{"formula": "GeSi5C6", "sg": "P31m, no. 157", "case": "cell parameters taken from SnSi5C6", "xc": "PET-OMat-S (machine-learned potential)", "lowest zone-centre optic mode frequency (negative when imaginary) [cm^-1]": 225.2}
{"formula": "RhCoAl2", "sg": "P4/mmm, no. 123", "xc": "MACE-MPA-0 (machine-learned potential)", "ΔHf [eV atom⁻¹]": -0.84}
{"formula": "TiSnS3Se", "sg": "P3m1, no. 156", "case": "(0001)-plane biaxial strain: -4.5%, cell clamped out of plane", "xc": "PBE+D3(BJ)", "energy relative to the unstrained structure [meV atom⁻¹]": 51.69, "half-trace of the in-plane stress tensor (compression negative) [GPa]": -9.239}
{"formula": "CsCl-type CoSi", "sg": "Pm-3m", "case": "on the lattice of CoAl", "xc": "GGA-PBEsol", "calculated bandgap energy [eV]": 0.00}